zinc-blende SiGe [F-43m], vacancy of Ge, an ordered alloy, charge -2, spin 1, about D2d symmetry, nucleus: Ge with 4 Si at 2.41 to 2.51 Å, 2.51 Å from the atom with the most spin, mean of 4 alike / PBEsol on HSE06 geometries (remark: a lower, rearranged state exists; the state is in doubt; the isotropic part lacks core polarization) / isotropic ⁷³Ge hyperfine constant -14.4 MHz / ⁷³Ge dipolar hyperfine constant T (A∥ = a_iso + 2T) -1.24 MHz